* monoclinic NaGaP (C2/m): r²SCAN+rVV10, for its lowest face E_surf 0.36 J/m2, surface ionization energy 2.86 eV
* RuNbO4 (I41md): r²SCAN, for its lowest face E_surf 1.08 J/m2, work function Φ 5.87 eV
* BaMg9Rh2 (I41/amd): r²SCAN, for its lowest face E_surf 0.79 J/m2, work function Φ 3.08 eV
* rhombohedral YTaC2 (R-3m): r²SCAN, for its lowest face E_surf 1.31 J/m2, work function Φ 3.70 eV
* rhombohedral Ba2Ta15O32 (R-3): r²SCAN, for its lowest face E_surf 1.02 J/m2, work function Φ 4.35 eV
* tetragonal MnCoGa (I4mm): r²SCAN, for its lowest face E_surf 1.53 J/m2, work function Φ 3.82 eV
* Ni21B6Sb2 (Fm-3m): r²SCAN, for its lowest face E_surf 1.98 J/m2, work function Φ 4.88 eV
* cubic gadolinium hafnate (Fd-3m): r²SCAN, for its lowest face E_surf 1.29 J/m2, surface ionization energy 5.65 eV